Simulation summary

1. Ag2GeTe2Se (space group Cmc21), holes: HSE06 + spin-orbit coupling Seebeck coefficient at 900 K and a carrier concentration of 1e+18 cm⁻³ -141 uV/K, Seebeck coefficient at 900 K and a carrier concentration of 1e+19 cm⁻³ 337 uV/K, Seebeck coefficient at 900 K and a carrier concentration of 1e+20 cm⁻³ 298 uV/K, Seebeck coefficient at 900 K and a carrier concentration of 1e+21 cm⁻³ 111 uV/K
2. K3(CO3)F (space group R-3c), holes: HSE06 + spin-orbit coupling (remark: The holes are so heavy that they may hop rather than move in bands, which the calculation assumes) Seebeck coefficient at room temperature and a carrier concentration of 1e+18 cm⁻³ 710 uV/K, Seebeck coefficient at room temperature and a carrier concentration of 1e+19 cm⁻³ 512 uV/K, Seebeck coefficient at room temperature and a carrier concentration of 1e+20 cm⁻³ 315 uV/K, Seebeck coefficient at room temperature and a carrier concentration of 1e+21 cm⁻³ 127 uV/K